DFT results

At the ωB97X level, Zn on the Tl site in monoclinic Tl₂ZrBr₆ (C2/m) (1 in 8) shows a calculated energy of the lowest unoccupied state relative to the highest occupied state of 5.735 eV, a net magnetic moment of the simulation cell (spin only) of 1 Bohr magnetons and a maximum local spin moment of 0.708 Bohr magnetons.